Computed values

1. barium hydroxide chloride [P6_3mc]: r2SCAN largest longitudinal piezoelectric stress coefficient 0.19 C/m², hydrostatic piezoelectric coefficient 0.3 pC/N, largest coupling of a longitudinal thickness vibration 1.5 %, least principal strain coefficient in a field along the polar axis -1.9 pC/N, largest transverse coefficient e31,f of a clamped film 0.30 C/m², largest harvesting figure e31,f²/ε 1.4 GPa